Computed values

compound, space group, case, lab value, functional, remark, result
FrScSe₂, P6₃/mmc, "(11-20)-oriented surface, t_film = 10.0 Å", -, r2SCAN+D3(BJ)+SOC, doubtful: it includes the strain energy of another functional's geometry, surface energy 0.51 J/m²
RuRh₃, P6₃/mmc, "(0001)-oriented surface, t_film = 6.5 Å", -, GAM, doubtful: it includes the strain energy of another functional's geometry, surface energy 2.13 J/m²
In₃GaAl₂N₆, C2, "(100)-oriented surface, t_film = 5.0 Å", -, HSEsol, -, ionization potential 5.69 eV
Sr₃Al₂As₄, C2/c, "Ga on the Al site, 1 in every 8 substituted", -, GGA-PBEsol, -, theoretical widest gap near the Fermi level 1.047 eV; theoretical gap between filled and empty levels 1.047 eV
MgPbSe₂, C2/m, "P on the Se site (next to 3 Mg and 3 Pb), 1 in every 16 substituted", -, SevenNet-l3i5 (machine-learned potential), -, substitution energy 1.51 eV
CaLa4Te5, I4/m, "neutral Te interstitial, 30-atom cell, from the pure elements", -, r²SCAN, -, defect formation energy 1.64 eV
ordered Sn₀.₃₇₅Si₀.₆₂₅, P3m1, -, -, r²SCAN, -, density of states within about 0.4 eV of the Fermi level 0.177 states/eV per atom
Mo₂As₃, P-6m2, -, -, r²SCAN, -, volume 17.8 Å³ per atom
Fe₃Si, P4/mmm, "neutral Fe vacancy (next to 4 Fe and 4 Si), supercell size: 32 atoms", -, LDA, -, density of states within about 0.4 eV of the Fermi level 0.871 states/eV per atom; spin polarisation near the Fermi level 11.80 %; net spin moment of the cell 27.68 μB; largest spin moment on one atom 2.273 μB
Ag₂S, P2₁2₁2₁, "(100)-oriented surface, t_film = 8.8 Å", "bulk Ag2S (α, P21/c): band gap 0.9 eV (bulk, approximate value)", HISS, -, theoretical band gap 2.66 eV
V₅Mo₄Rh, P4/mmm, -, -, MACE-MPA-0 (machine-learned potential), -, shear modulus (Hill average) 67.83 GPa; Young's modulus (Hill average) 187.0 GPa; elastic constant C11 405.4 GPa; elastic constant C12 182.6 GPa; elastic constant C13 175.9 GPa; elastic constant C33 430.9 GPa
HfTi4C2N3, I4mm, "Nb substituting for Hf, 1 in 5", -, r2SCAN+SOC, -, density of states within about 0.4 eV of the Fermi level 0.327 states/eV per atom
Ba₆Mg₅Ag, Cmmm, -, -, AM05, -, density of states within about 0.4 eV of the Fermi level 0.879 states/eV per atom
Ga₂Al₂P₃As, C2, "neutral Al vacancy, relative to the pure elements, supercell of 32 atoms", -, r²SCAN, doubtful: it includes the strain energy of another functional's geometry, defect formation energy 5.04 eV
Mg₂HgZnS₄, P3m1, "(11-20)-oriented surface, t_film = 8.0 Å", -, GGA-PBEsol, -, electron affinity 4.03 eV
LaNi₄Ge₂, I4/mcm, "(101)-oriented surface, t_film = 5.2 Å", -, GGA-PBEsol, -, work function 3.66 eV
Y₅HfP₆, C2/m, -, -, HSE, -, theoretical band gap 0.00 eV
NbW₄S₁₀, Cm, "nanosheet, N = 2 layers", -, HSE06+D3(BJ), -, theoretical band gap 0.00 eV
ordered Hg₀.₂₅Zn₀.₇₅Te, Cm, -, -, MACE-MPA-0 (machine-learned potential), -, energy of formation -0.41 eV per atom
ordered In₁.₅Ga₁.₅Se₄, R-3m, "neutral Ga-on-Se antisite (next to 1 Ga and 3 In), supercell size: 28 atoms", -, HSE, -, density of states within about 0.4 eV of the Fermi level 0.187 states/eV per atom
Pt₇Ge, Fm-3m, "neutral Ge vacancy, supercell size: 32 atoms", -, r2SCAN+rVV10, -, density of states within about 0.4 eV of the Fermi level 0.970 states/eV per atom
PbSnTe₂, Amm2, "nanosheet, N = 2 layers", -, r2SCAN+rVV10, doubtful, electron affinity 3.22 eV
La₃Pd₂Sn₄, C2/m, -, -, vdW-DF-cx, -, density of states within about 0.2 eV of the Fermi level 0.567 states/eV per atom
SrCu2Si2, I4/mmm, "(100) surface, 4.1 Å film", -, GGA-PBEsol, -, density of states within about 0.2 eV of the Fermi level 0.613 states/eV per atom